1. monoclinic HfO2(001) (aminated, bridging NH2: 3.8 nm⁻², bridging OH: 3.8 nm⁻²), reaction N-H* + Ru(tmm)(CO)3 → N-Ru(CO)3(tmm·H)* (Ru(tmm)(CO)3 = tricarbonyl(trimethylenemethane)ruthenium), 1.06 nm² supercell: HSE06-D3(BJ)//r2SCAN+rVV10 (remark: r2SCAN+rVV10 missed its lab check on barriers; the slab has a lower form) TS energy relative to separated reactants 0.90 eV
2. bare Mo(110) slab, reaction [C4H11O3Si]H* + MoCl5 → [C4H11O3Si]MoCl4* + HCl at a full inhibitor layer of butyltrihydroxysilane (bound by Si(nBu)(OH)3 → SiC4H11O3* + ½ H2; 5.2 per nm²), 1.54 nm² supercell: optB88-vdW//r2SCAN+rVV10 (remark: not checked against measurements; an unconfirmed saddle; the reference layer relaxed to a lower form) TS energy relative to separated reactants -0.09 eV
3. bare W(110) slab, reaction [C4H9S]* + SiH(NMe2)3 → NMe2* + [C4H9S]SiH(NMe2)2 (SiH(NMe2)3 = tris(dimethylamino)silane) at a full inhibitor layer of butanethiol (bound by BuSH → C4H9S* + ½ H2; 6.1 per nm²), 1.48 nm² supercell: optB88-vdW//r2SCAN+rVV10 (remark: not checked against measurements; from a constrained structure, not a true saddle) TS energy relative to separated reactants 9.47 eV, activation barrier relative to the adsorbed state 10.11 eV
4. bare Ru(0001) slab, reaction [C3H4F3S]* + Hf(NMe2)4 → NMe2* + [C3H4F3S]Hf(NMe2)3 (Hf(NMe2)4 = tetrakis(dimethylamido)hafnium) at a full inhibitor layer of CF3C2H4SH (bound by CF3C2H4SH → C3H4SF3* + ½ H2; 5.7 per nm²), 1.57 nm² supercell: rev-vdW-DF2//r2SCAN+rVV10 (remark: not checked against measurements; a surface atom is drawn up, over an unknown barrier; an inhibitor lifts off the surface, over an unknown barrier; from a constrained structure, not a true saddle) TS energy relative to separated reactants 7.93 eV, activation barrier relative to the adsorbed state 8.38 eV
5. clean NiAl(110) surface, reaction Ru(dmbd)(CO)3 → C9H9O3Ru* + H* (by C-H scission; Ru(dmbd)(CO)3 = tricarbonyl(2,3-dimethylbutadiene)ruthenium), 0.92 nm² supercell: rev-vdW-DF2//r2SCAN+rVV10 (remark: r2SCAN+rVV10 missed its lab check on barriers; other bonds change too) TS energy relative to separated reactants -0.18 eV
6. amorphous Si3N4 film surface with NH2 and NH site densities of 4.3 and 4.3 nm⁻², respectively, reaction [C4H10O3Si]H* + MoCl5 → [C4H10O3Si]MoCl4* + HCl at a full inhibitor layer of butyltrihydroxysilane (bound by Si(nBu)(OH)3 + NH2* → SiC4H11O3* + NH3; 3.4 per nm²), 1.16 nm² supercell: rev-vdW-DF2//r2SCAN+rVV10 (remark: not checked against measurements; from a constrained structure, not a true saddle; its edge-sharing tetrahedra may be unusually reactive; one patch of a glass that a learned potential made; the slab has a lower form) TS energy relative to separated reactants 0.45 eV
7. clean TiN(100) surface, reaction Ru(EtCp)2 → C14H17Ru* + H* (by C-H scission, on the surface's metal atoms; Ru(EtCp)2 = bis(ethylcyclopentadienyl)ruthenium) at a full inhibitor layer of butylsilane (bound by SiH3(nBu) → SiC4H11* + ½ H2; 5.6 per nm²), 1.78 nm² supercell: rev-vdW-DF2//r2SCAN+rVV10 (remark: not checked against measurements; a structure isn't fully relaxed; from a constrained structure, not a true saddle; the inhibitors move aside, over an unknown barrier) TS energy relative to separated reactants 6.39 eV, activation barrier relative to the adsorbed state 6.82 eV, shift of the transition-state energy by the inhibitor, inhibited less uninhibited surface, each at its best site 5.91 eV
8. Ge(100) (2×1) reconstructed surface with every dimer atom capped by one H, reaction Ge-H* + RuO4 → Ge-(RuO4·H)*, 1.28 nm² supercell: HSE06-D3(BJ)//r2SCAN+rVV10 (remark: r2SCAN+rVV10 missed its lab check on barriers; a lower path may exist; the path was followed in a higher electronic state) TS energy relative to separated reactants -0.45 eV
9. bare Cu(111), reaction Ru(EtCp)2 → Ru(EtCp)* + EtCp* (Ru(EtCp)2 = bis(ethylcyclopentadienyl)ruthenium) at a full inhibitor layer of butyltrihydroxysilane (bound by Si(nBu)(OH)3 → SiC4H11O3* + ½ H2; 5.4 per nm²), less one molecule per cell,, 1.48 nm² cell: rev-vdW-DF2//r2SCAN+rVV10 (remark: not checked against measurements; a surface atom is drawn up, over an unknown barrier; from a constrained structure, not a true saddle; the inhibitors move aside, over an unknown barrier; the reference layer relaxed to a lower form) TS energy relative to separated reactants 3.61 eV, activation barrier relative to the adsorbed state 4.09 eV
10. bare Rh(111) slab, reaction [C4H9S]* + MoO2Cl2 → Cl* + [C4H9S]MoO2Cl at a full inhibitor layer of butanethiol (bound by BuSH → C4H9S* + ½ H2; 7.0 per nm²), less one molecule per cell,, 0.99 nm² supercell: rev-vdW-DF2//r2SCAN+rVV10 (remark: not checked against measurements; from a constrained structure, not a true saddle; its electronic state is in doubt; r2SCAN+rVV10's magnetism here may be an artefact; the reference layer relaxed to a lower form; the top may be a constrained point on the way into the layer) TS energy relative to separated reactants 1.25 eV
11. a-SiO2 with a surface OH coverage of 4.1 per nm², reaction [C8H18O3P]* + Mo(CO)6 → [C8H18O3P]Mo(CO)5* + CO at a full inhibitor layer of octylphosphonic acid (bound by OctPO3H2 + OH* → PC8H18O3* + H2O; 4.1 per nm²), 1.45 nm² supercell: optB88-vdW//r2SCAN+rVV10 (remark: not checked against measurements; a higher saddle may lie on the way; one patch of a glass that a learned potential made; the slab has a lower form) TS energy relative to separated reactants 2.61 eV, activation barrier relative to the adsorbed state 3.30 eV
12. a-Al2O3 with a surface OH coverage of 7.2 per nm², reaction O-H* + MoCl5 → O-MoCl4* + HCl at a full inhibitor layer of phenylphosphonic acid (bound by PhPO3H2 + OH* → PC6H6O3* + H2O; 3.6 per nm²), less one molecule per cell,, 1.11 nm² supercell: rev-vdW-DF2//r2SCAN+rVV10 (remark: not checked against measurements; one patch of a glass that a learned potential made; the slab has a lower form) TS energy relative to separated reactants 0.36 eV, activation barrier relative to the adsorbed state 1.22 eV, shift of the transition-state energy by the inhibitor, inhibited less uninhibited surface, each at its best site 1.37 eV, reaction energy with the products still adsorbed, referenced to the separated reactants 0.23 eV, ΔEr for non-interacting reactants going to non-interacting products -0.35 eV